With r2SCAN, we obtain for Y6Mg23Ga (Fm-3m) a field gradient Vzz (Y) of -1.06 ×10²¹ V/m², a field gradient's asymmetry (Y) of 0.00 and a field gradient Vzz (Ga) of 0.00 ×10²¹ V/m².
Calculations on Fe8Co2Ge (C2/m) with r2SCAN yield a field gradient Vzz (Co) of 2.20 ×10²¹ V/m², a field gradient's asymmetry (Co) of 0.95, a quadrupole coupling size (Co) of 22.3 MHz, a highest NQR line (Co) of 4.32 MHz, a field gradient Vzz (Ge) of 4.59 ×10²¹ V/m² and a field gradient's asymmetry (Ge) of 0.36.
With r2SCAN+rVV10, we obtain for CsPd2Bi (Pmmn, orthorhombic) a field gradient Vzz (Cs) of -11.8 ×10²¹ V/m², a field gradient's asymmetry (Cs) of 0.00, a quadrupole coupling size (Cs) of 0.978 MHz, a highest NQR line (Cs) of 0.210 MHz, a field gradient Vzz (Pd) of 4.78 ×10²¹ V/m² and a field gradient's asymmetry (Pd) of 0.03.
With r2SCAN, we obtain for Sc2RhZn3 (R-3m, rhombohedral) a field gradient Vzz (Sc) of 1.09 ×10²¹ V/m², a field gradient's asymmetry (Sc) of 0.00, a quadrupole coupling size (Sc) of 5.79 MHz, a highest NQR line (Sc) of 1.24 MHz, a field gradient Vzz (Rh) of -0.32 ×10²¹ V/m² and a field gradient's asymmetry (Rh) of 0.00.
With r2SCAN, we obtain for MgZn2SeO6 (C2/c) a field gradient Vzz (Mg) of 1.55 ×10²¹ V/m², a field gradient's asymmetry (Mg) of 0.28, a quadrupole coupling size (Mg) of 7.48 MHz, a highest NQR line (Mg) of 2.21 MHz, a field gradient Vzz (Zn) of 3.18 ×10²¹ V/m² and a field gradient's asymmetry (Zn) of 0.93.
Calculations on NaGaSiO4 (P63, hexagonal) with r2SCAN yield a field gradient Vzz (Ga) of -1.34 ×10²¹ V/m², a field gradient's asymmetry (Ga) of 0.28, a quadrupole coupling size (Ga) of 5.53 MHz, a highest NQR line (Ga) of 2.80 MHz, a field gradient Vzz (Si) of 0.39 ×10²¹ V/m² and a field gradient's asymmetry (Si) of 0.38.
With r2SCAN, we obtain for Sc4CuAg3 (P4/mmm, tetragonal) a field gradient Vzz (Cu) of 0.68 ×10²¹ V/m², a field gradient's asymmetry (Cu) of 0.00, a quadrupole coupling size (Cu) of 3.60 MHz and a highest NQR line (Cu) of 1.80 MHz.
With r2SCAN, we obtain for Y2Ni4InGe3 (P-4m2) a field gradient Vzz (Y) of 3.17 ×10²¹ V/m², a field gradient's asymmetry (Y) of 0.64, a field gradient Vzz (In) of -10.7 ×10²¹ V/m², a field gradient's asymmetry (In) of 0.00, a quadrupole coupling size (In) of 200 MHz and a highest NQR line (In) of 33.4 MHz.